{"compound": "Fe5CoNi4", "space_group": "P4/mmm", "system": "(110) surface, 5.2 Å film", "method": "r²SCAN+rVV10", "remark": "doubtful: it includes the strain energy of another functional's geometry", "E_surf [J/m^2]": 2.9}